DFT results

When the second transition state in the aqueous cleavage of the Si-As bond of SiH2(OH)-AsH2 (a cluster model of arsenic-doped silicon) by HF2⁻ with NH4⁺ (3 further explicit waters, etchant at 1 mol/L, its parts already together, associative path; at this point: Si-As breaks and H transfer) is calculated with B3LYP-D4/C-PCM, the r(Si–As_leaving) is 2.848 Å and the imaginary frequency (absolute value) is 427 cm^-1.